Crystal  Symmetry  Case  observed  Functional  Remark  Result
AgCl (silver monochloride)  P63mc, no. 186  -  AgCl (Fm-3m): shear modulus 7.1 GPa, Young's modulus 19.99 GPa (single crystal)  MACE-MPA-0+D3(BJ) (machine-learned potential)  -  G_VRH 0.49 GPa; Young's modulus (Voigt–Reuss–Hill average) 1.46 GPa; elastic stiffness constant C11 35.76 GPa; elastic stiffness constant C12 35.08 GPa; elastic stiffness constant C13 35.38 GPa; elastic stiffness constant C33 39.63 GPa
Ga2Fe3Cr3C2  P-4m2, no. 115  -  -  RPBE  -  magnetization M 0.75 μ_B/atom
Zr4C3N  R-3m, no. 166  +1.6% biaxial strain in the (10-10) plane  -  LAK  -  mean atomic volume 13.5 A^3/atom
V3Ta3Sb2  Pmm2, no. 25  -  -  WC  doubtful: it includes the strain energy of another functional's geometry  ΔE_f -0.08 eV atom⁻¹